Simulation summary

When Ni_i at the 90° In-core Shockley partial in InP (F$\bar{4}$3m) (Burgers vector 1/6⟨112⟩, line along ⟨110⟩, glide plane (111), core structure: glide set, with the double-period reconstruction, one defect per 16.7 Å of line) is calculated with r2SCAN (remark: this method missed its lab check in Si; the clean core has a lower form, which was corrected for; includes the potential of a charged line, which depends on the cell), the binding energy to the dislocation (positive if they attract, Fermi level 0.54 eV above the valence band) is 1.13 eV and the binding energy to the dislocation (positive if they attract, Fermi level 1.03 eV above the valence band) is 0.64 eV. We ran r2SCAN on Cu_Ga at the Ga core of the 30° Shockley partial dislocation in GaSb (F$\bar{4}$3m) (Burgers vector 1/6⟨112⟩, line along ⟨110⟩, glide plane (111), core structure: glide set, with its core atoms paired along the line, one defect per 17.3 Å of line) (remark: this method missed its lab check in Si) and found that its binding energy to the dislocation (positive if they attract, Fermi level at mid-gap, charge 0 at the core and -2 in the bulk) is 0.08 eV, its binding energy to the dislocation (positive if they attract, charge 0) is 0.30 eV, its binding energy to the dislocation (positive if they attract, charge -1) is 0.12 eV and its binding energy to the dislocation (positive if they attract, charge -2) is -0.06 eV. We ran r2SCAN on PBEsol geometries on Ag-site Ti impurity at the edge dislocation (b = 1/2⟨110⟩) in Ag (Fm$\bar{3}$m) (1/2⟨110⟩(111) slip system, dislocation line along ⟨112⟩, one defect every 9.9 Å along the dislocation) (remark: this method missed its lab check; relaxed with another moment than this method's; only the best place tried, as it's hardly bound or is repelled) and found that its binding energy to the dislocation (positive if they attract) is -0.02 eV. We ran PBEsol on Cl occupying an interstitial site at a ⟨100⟩ dislocation of edge character in Mo (Im$\bar{3}$m) (b = ⟨100⟩, ξ ∥ ⟨011⟩, (011) glide plane, defect repeated periodically every 8.9 Å along the line) (remark: the same calculation in r2SCAN missed its lab check in other metals) and found that its binding energy to the dislocation (positive if they attract) is 6.43 eV. When Zn_i at the 90° Al-core Shockley partial in AlAs (F$\bar{4}$3m) (Burgers vector 1/6⟨112⟩, line along ⟨110⟩, glide plane (111), core structure: glide set, with the double-period reconstruction, one defect per 16.1 Å of line) is calculated with HSE06 on r2SCAN geometries (remark: the same calculation in r2SCAN missed its lab check in Si), the binding energy to the dislocation (positive if they attract, charge 0) is 1.24 eV. When Pd on an interstitial site at the Shockley partial with a 90° angle between Burgers vector and dislocation line in Ge (Fd$\bar{3}$m) (Burgers vector 1/6⟨112⟩, line along ⟨110⟩, glide plane (111), core structure: glide set, with the double-period reconstruction, one defect per 16.1 Å of line) is calculated with HSE06 on r2SCAN geometries (remark: the same calculation in r2SCAN missed its lab check in Si; an electronic state is unsure), the binding energy to the dislocation (positive if they attract, charge 0) is 0.84 eV. When the carbon vacancy in the core of the 30° C-core Shockley partial in SiC (F$\bar{4}$3m) (Burgers vector 1/6⟨112⟩, line along ⟨110⟩, glide plane (111), core structure: glide set, with its core atoms paired along the line, one defect per 12.3 Å of line) is calculated with r2SCAN (remark: this method missed its lab check in Si), the binding energy to the dislocation (positive if they attract, Fermi level at mid-gap, charge +1 at the core and +2 in the bulk) is 2.72 eV, the binding energy to the dislocation (positive if they attract, charge +1) is 3.16 eV and the binding energy to the dislocation (positive if they attract, charge 0) is 3.78 eV. We ran dielectric-dependent r2SCAN hybrid on r2SCAN geometries on Li_i at the 90° Ga-core Shockley partial in GaAs (F$\bar{4}$3m) (Burgers vector 1/6⟨112⟩, line along ⟨110⟩, glide plane (111), core structure: glide set, with the double-period reconstruction, one defect per 16.0 Å of line) (remark: the same calculation in r2SCAN missed its lab check in Si; includes the potential of a charged line, which depends on the cell) and found that its binding energy to the dislocation (positive if they attract, charge +1) is 0.61 eV. We ran r2SCAN on PBEsol geometries on Mn solute substituting for Al at the 60° dislocation with Burgers vector 1/2⟨110⟩ in Al (Fm$\bar{3}$m) (1/2⟨110⟩(111) slip system, dislocation line along ⟨110⟩, one defect every 8.5 Å along the dislocation) (remark: this method missed its lab check; relaxed with another moment than this method's) and found that its binding energy to the dislocation (positive if they attract) is 0.06 eV. When Al-site Ge at an a-type TED in AlN (P6$_3$mc) (Burgers vector 1/3⟨11-20⟩, line along [0001], glide plane (1-100), core structure: 4 ring, one defect per 10.0 Å of line) is calculated with r2SCAN (remark: this method missed its lab check in Si; the clean core has a lower form, which was corrected for; the core shifts or is rebuilt, so it depends on the defects' spacing), the binding energy to the dislocation (positive if they attract, Fermi level at mid-gap, charge -1 at the core and +1 in the bulk) is 1.32 eV, the binding energy to the dislocation (positive if they attract, charge +1) is 0.30 eV, the binding energy to the dislocation (positive if they attract, charge 0) is 3.01 eV and the binding energy to the dislocation (positive if they attract, charge -1) is 4.72 eV. We ran r2SCAN on Ga_Al at the Al core of the 30° Shockley partial dislocation in AlSb (F$\bar{4}$3m) (Burgers vector 1/6⟨112⟩, line along ⟨110⟩, glide plane (111), core structure: glide set, with its core atoms paired along the line, one defect per 17.5 Å of line) (remark: this method missed its lab check in Si) and found that its binding energy to the dislocation (positive if they attract, Fermi level 0.14 eV above the valence band) is 0.21 eV and its binding energy to the dislocation (positive if they attract, Fermi level 1 eV above the valence band) is 0.21 eV. We ran HSE06 on r2SCAN geometries on Na_Zn at a perfect a-type screw dislocation in the basal plane in ZnO (P6$_3$mc) (Burgers vector 1/3⟨11-20⟩, line along ⟨11-20⟩, core structure: shuffle set, in the middle of a six-membered ring, one defect per 12.9 Å of line) (remark: the same calculation in r2SCAN missed its lab check in Si) and found that its binding energy to the dislocation (positive if they attract, charge -1) is 0.61 eV.